First-principles data

Calculations on the cadmium zinc telluride Cd₂ZnTe₃ [Cmc2₁, #36] with Stillinger-Weber (force field) yield a VRH shear modulus G of 20.27 GPa, an E_VRH of 53.07 GPa, a Hill-averaged Poisson ratio of 0.309, a longitudinal wave speed cL in a polycrystal of 3.549 km/s, a vt (polycrystal) of 1.866 km/s and a θD from elastic constants of 195.7 K.
With PET-OMAD-S (machine-learned potential), we obtain for In₂Ga₂P₃Sb [R3m, #160] a VRH shear modulus G of 31.16 GPa, an E_VRH of 80.13 GPa, an elastic constant C11 of 107.9 GPa, an elastic constant C12 of 40.39 GPa, an elastic constant C13 of 35.40 GPa and an elastic constant C33 of 122.7 GPa.
With MACE-MPA-0 (machine-learned potential), we obtain for Li₂Sr₂BrCl₅ [P1, #1] a VRH shear modulus G of 7.23 GPa, an E_VRH of 16.25 GPa, a Hill-averaged Poisson ratio of 0.124, a longitudinal wave speed cL in a polycrystal of 2.490 km/s, a vt (polycrystal) of 1.631 km/s and a θD from elastic constants of 176.8 K.
Calculations on Hg₂SSe [I4̄2d, #122] with MACE-MPA-0 (machine-learned potential) yield a VRH shear modulus G of 13.35 GPa, an E_VRH of 36.32 GPa, an elastic constant C11 of 52.41 GPa, an elastic constant C12 of 39.07 GPa, an elastic constant C13 of 38.98 GPa and an elastic constant C33 of 52.08 GPa.
With PET-OMAD-S (machine-learned potential), we obtain for the Nb-Ta-Sn compound Nb₅TaSn₂ [P4̄m2, #115] a VRH shear modulus G of 52.02 GPa, an E_VRH of 140.6 GPa, an elastic constant C11 of 260.4 GPa, an elastic constant C12 of 110.3 GPa, an elastic constant C13 of 106.0 GPa and an elastic constant C33 of 253.7 GPa.
With MACE-MPA-0 (machine-learned potential), we obtain for Ba₃Sc₂ZrS₇O₂ [C2/m, #12] a VRH shear modulus G of 25.48 GPa, an E_VRH of 67.09 GPa, a maximum zone-centre phonon frequency ω_max of the modelled cell of 634.9 cm^-1, a Hill-averaged Poisson ratio of 0.317, a longitudinal wave speed cL in a polycrystal of 4.816 km/s and a vt (polycrystal) of 2.495 km/s.
With PET-MAD-S 1.6 (machine-learned potential), we obtain for the Mg-Sc-Ir-Pt compound MgScIrPt [P4mm, #99] a VRH shear modulus G of 63.84 GPa, an E_VRH of 167.1 GPa, an elastic constant C11 of 196.8 GPa, an elastic constant C12 of 141.5 GPa, an elastic constant C13 of 99.01 GPa and an elastic constant C33 of 238.5 GPa.
With MACE-MPA-0 (machine-learned potential), we obtain for Ba₄SeS₂Te [Pmmm, #47] a VRH shear modulus G of 23.18 GPa, an E_VRH of 58.18 GPa, a maximum zone-centre phonon frequency ω_max of the modelled cell of 186.6 cm^-1, an enthalpy of mixing ΔH_mix from the Pmmm end members Ba₄Se₃Te and Ba₄S₃Te of 16.86 meV/atom, a Hill-averaged Poisson ratio of 0.255 and a longitudinal wave speed cL in a polycrystal of 3.928 km/s.